formula; case; theory; remark; result
the reaction Ta(NH2)F5* → Ta(NH2)F4* + F* on N-terminated ε-TaN(10-11); -; r²SCAN+rVV10//rev-vdW-DF2; "the same calculation in rev-vdW-DF2 missed its lab check; a bond is so stretched that an adsorbate may be little more than its pieces"; activation barrier from the adsorbed reactant 0.12 eV
reaction Ir(C2H4)2(Cp)* → Ir(C2H4)(Cp)* + C2H4* on Ir(211) precovered with 7.7 CO per nm²; A = 1.82 nm²; rev-vdW-DF2; this method missed its lab check on clean surfaces' barriers; activation barrier from the adsorbed reactant 0.06 eV
H transfer to the surface (SiH3N(CH3)2* → SiH2N(CH3)2* + H*) on the Si-terminated (112) slab of tetragonal WSi2 with a preadsorbed Cl layer of 8.0 atoms nm⁻²; A = 1.24 nm²; rev-vdW-DF2; "this method missed its lab check on clean surfaces' barriers; the surface itself rearranges; the layer has a lower arrangement that the search missed; may include a further rebuilding of the surface"; activation barrier from the adsorbed reactant 1.51 eV
the reaction N2H4* → 2 NH2* on Ru(0001) precovered with 1.3 dmbd per nm²; 1.59 nm² cell, dmbd: 2,3-dimethylbutadiene; rev-vdW-DF2; this method missed its lab check on clean surfaces' barriers; "activation barrier from the adsorbed reactant 0.37 eV; reverse activation barrier from the separately adsorbed products 2.01 eV"
dissociation of adsorbed SiH3N(CH3)2 into adsorbed N(CH3)2 and SiH3 on Si-terminated CoSi2(111) with 5.4 preadsorbed Co atoms per nm²; A = 1.12 nm²; RPBE//rev-vdW-DF2; "an adsorbed state may be short-lived; it may split as it lands"; activation barrier from the adsorbed reactant 1.27 eV
reaction AlH(hfac)* → Al(hfac)* + H* on Al/Cu-terminated η2-CuAl(001) (axes b < c < a); hfac: hexafluoroacetylacetonate; optB88-vdW//rev-vdW-DF2; the same calculation in rev-vdW-DF2 missed its lab check; activation barrier from the adsorbed reactant 1.25 eV
breakdown of CCHCHCO already adsorbed on platinum (111) into CHCHC* and CO*; -; r²SCAN+rVV10//rev-vdW-DF2; the same calculation in rev-vdW-DF2 missed its lab check; activation barrier from the adsorbed reactant 0.72 eV
elementary step CH2CHCHO* + * → CH2CHCO* + H* on Ni(111); -; optB88-vdW//rev-vdW-DF2; the same calculation in rev-vdW-DF2 missed its lab check; "activation barrier from the adsorbed reactant 0.64 eV; energy of the transition state relative to the gas-phase reactant -1.14 eV"
reaction Al(N(CH3)2)3* → Al(N(CH3)2)2* + N(CH3)2* on Al-terminated RuAl(100) precovered with 5.0 Cl per nm²; A = 1.61 nm²; RPBE//rev-vdW-DF2; the layer rearranges into a higher form than its reference, and a lower one may exist; activation barrier from the adsorbed reactant 1.80 eV
the reaction HCOOH* → COOH* + H* on Mo(110) precovered with 2.9 (CH3)3CN per nm²; 1.75 nm² cell; r²SCAN+rVV10//rev-vdW-DF2; the same calculation in rev-vdW-DF2 missed its lab check on clean surfaces' barriers; "activation barrier from the adsorbed reactant 0.21 eV; reverse activation barrier from the separately adsorbed products 1.00 eV"
decomposition of surface-bound Al(C2H5)Cl2 to surface-bound AlCl2 and C2H5 on aluminum-terminated NiAl(100); -; optB88-vdW//rev-vdW-DF2; the same calculation in rev-vdW-DF2 missed its lab check; "activation barrier from the adsorbed reactant 0.62 eV; energy of the transition state relative to the gas-phase reactant -2.08 eV"
dissociation of CH3CH2CH2C* into CH3CH2CHC* and H* on the Si-terminated HfSi(210) surface (lattice parameters b < c < a); -; optB88-vdW//rev-vdW-DF2; the same calculation in rev-vdW-DF2 missed its lab check; activation barrier from the adsorbed reactant 0.59 eV
H loss from SiH4* to give SiH3* and H* on the Si-terminated (110) facet of Mo3Si already carrying 17.7 F adatoms per nm²; A = 1.35 nm²; r²SCAN+rVV10//rev-vdW-DF2; "the same calculation in rev-vdW-DF2 missed its lab check on clean surfaces' barriers; the surface itself rearranges; it may split as it lands; the barrier may be too high, as the path starts above the reactants' lowest state; the layer rearranges into a higher form than its reference, and a lower one may exist"; activation barrier from the adsorbed reactant 2.35 eV
the reaction SiH2Cl2* → SiH2Cl* + Cl* on Co/Si-terminated CoSi(100) precovered with 4.3 PF3 per nm²; 1.17 nm² cell; RPBE//rev-vdW-DF2; "the barrier may be too low, as DFT didn't follow the whole path; the reactant is unbound in this method, so this means little"; activation barrier from the adsorbed reactant 1.02 eV
reaction Al(N(CH3)2)2(CH3)* → Al(N(CH3)2)(CH3)* + N(CH3)2* on Al-terminated Al3Ti(110) precovered with 8.6 C per nm²; A = 1.4 nm²; rev-vdW-DF2; "this method missed its lab check on clean surfaces' barriers; the surface itself rearranges; the layer rearranges into a lower form than its reference; the layer has a lower arrangement that the search missed; counts from the reactant's rearranged layer; may include a further rebuilding of the surface"; "activation barrier from the adsorbed reactant 0.47 eV; reverse activation barrier from the separately adsorbed products 0.69 eV"
reaction ScCp3* → ScCp2* + (Cp)* on Al/Sc-terminated Al3Sc(111) precovered with 6.9 CH3 per nm²; A = 2.03 nm²; r²SCAN+rVV10//rev-vdW-DF2; "the same calculation in rev-vdW-DF2 missed its lab check on clean surfaces' barriers; the surface itself rearranges; the layer rearranges into a higher form than its reference, and a lower one may exist; only an estimate, as no saddle converged"; activation barrier from the adsorbed reactant 0.88 eV
formation of SiH2I* and H* from adsorbed SiH3I on (010)-oriented ScSi with Sc/Si surface termination (Miller indices for c < a < b); -; optB88-vdW//rev-vdW-DF2; "the same calculation in rev-vdW-DF2 missed its lab check; a pose with a barely broken bond is lower; the path may rise further; the barrier may be far too high, as the path may not begin at the reactant's lowest pose; it probably has a faster way to split; only an estimate, as no saddle converged"; activation barrier from the adsorbed reactant 1.15 eV
HCOOH* → CHOH* + O* on Cp-precovered Rh(111) (1.3 Cp/nm²); A = 1.57 nm²; rev-vdW-DF2; this method missed its lab check on clean surfaces' barriers; "activation barrier from the adsorbed reactant 0.93 eV; reverse activation barrier from the separately adsorbed products 0.79 eV"
the reaction Al(N(CH3)2)3* → Al(N(CH3)2)2* + N(CH3)2* on Al-terminated θ-CuAl2(001) precovered with 2.2 Me-amd per nm²; 1.83 nm² cell, Me-amd: N,N'-dimethylacetamidinate; r²SCAN+rVV10//rev-vdW-DF2; "the same calculation in rev-vdW-DF2 missed its lab check on clean surfaces' barriers; the layer rearranges into a higher form than its reference, and a lower one may exist; the layer has a lower arrangement that the search missed"; activation barrier from the adsorbed reactant 1.38 eV
reaction SiH3N(CH3)2* → N(CH3)2* + SiH3* on Si-terminated NiSi2(111) precovered with 3.5 N(CH3)2 per nm²; A = 1.15 nm²; RPBE//rev-vdW-DF2; "the layer rearranges into a higher form than its reference, and a lower one may exist; the reactant is unbound in this method, so this means little"; activation barrier from the adsorbed reactant 2.64 eV
dissociation of adsorbed SiCl4 into SiCl3* and Cl* on Si-terminated NbSi2(10-12) bearing 3.3 N(CH3)2 per nm²; A = 1.53 nm²; rev-vdW-DF2; "this method missed its lab check on clean surfaces' barriers; the search may have missed a lower arrangement of the layer"; "activation barrier from the adsorbed reactant 0.91 eV; energy of the transition state relative to the gas-phase reactant 0.45 eV; energy of the transition state less that on the clean surface, both relative to the gas 0.41 eV"
reaction Pt(CH3)2(CO)2* → Pt(CH3)(CO)2* + CH3* on Si-terminated PtSi(011) (axes b < a < c) precovered with 2.5 H per nm²; A = 1.58 nm²; rev-vdW-DF2; "this method missed its lab check on clean surfaces' barriers; it may split as it lands"; activation barrier from the adsorbed reactant 0.17 eV
reaction Co(tmeda)(C2H5)Cl* → Co(tmeda)(C2H4)Cl* + H* on Co(0001); tmeda: tetramethylethylenediamine; r²SCAN+rVV10//rev-vdW-DF2; "the same calculation in rev-vdW-DF2 missed its lab check; the barrier may be far too high, as the path may not begin at the reactant's lowest pose; further bonds break past the saddle"; activation barrier from the adsorbed reactant 1.81 eV
reaction RhF6* → RhF5* + F* on Si-terminated MnP-type RhSi(011) (axes b < a < c) precovered with 7.6 CH3 per nm²; A = 1.58 nm²; r²SCAN+rVV10//rev-vdW-DF2; "the same calculation in rev-vdW-DF2 missed its lab check on clean surfaces' barriers; the layer rearranges into a higher form than its reference, and a lower one may exist; the search may have missed a lower arrangement of the layer"; "activation barrier from the adsorbed reactant 0.28 eV; energy of the transition state less that on the clean surface, both relative to the gas 1.59 eV"
dissociation of adsorbed RhCl2 into adsorbed RhCl and Cl on Al/Rh-terminated RhAl(110) with 4.9 preadsorbed I atoms per nm²; A = 1.01 nm²; r²SCAN+rVV10//rev-vdW-DF2; "the same calculation in rev-vdW-DF2 missed its lab check on clean surfaces' barriers; the saddle has no imaginary mode on a rigid slab"; "activation barrier from the adsorbed reactant 0.28 eV; reverse activation barrier from the separately adsorbed products 0.77 eV; energy of the transition state less that on the clean surface, both relative to the gas 1.04 eV"
reaction Zr(C2H4)CpCl2* → ZrCpCl2* + C2H4* on Al-terminated D023-ZrAl3(110); -; r²SCAN+rVV10//rev-vdW-DF2; the same calculation in rev-vdW-DF2 missed its lab check; activation barrier from the adsorbed reactant 0.09 eV